Calculated properties

Formula	Symmetry	Method	Remark	ΔH_mix relative to AgTlSe2 (R-3m) and AgTlTe2 (R-3m) [meV per atom]
Tl3Ag3Te5Se	#8	r2SCAN+SOC	doubtful: it includes the strain energy of another functional's geometry	2.862
Ag3Tl3Te4Se2	C2/m	HSE06	doubtful: the reference from which the result counts may be unsound	5.518